DFT results

Crystal, Space group, System, Method, Remark, Result
Ge2Sn2S3Se, R3m, +2.25% shear strain between [1-100] and [0001], DFT-HSE06, doubtful: it relaxed to a cell whose proportions differ from the given one's by over 8%, E(ε) − E(0) 0.977 meV per atom; shear component of the stress tensor 0.589 GPa
tetragonal ScAlN₂, P4/mmm, +1.2% biaxial strain in the (001) plane, DFT-PBEsol, -, E(ε) − E(0) 3.804 meV per atom; average of the two in-plane principal stresses (tension taken as positive) 5.152 GPa
cubic copper nitride, -, "+2.4% biaxial strain in the (110) plane, other dimensions held", MS-B86bl, -, E(ε) − E(0) 6.357 meV per atom; average of the two in-plane principal stresses (tension taken as positive) 4.889 GPa
orthorhombic HgZn₃SeTe₃, Pmm2, +1.12% shear strain between [100] and [010], SevenNet-l3i5 (machine-learned potential), -, E(ε) − E(0) 0.121 meV per atom; shear component of the stress tensor 0.116 GPa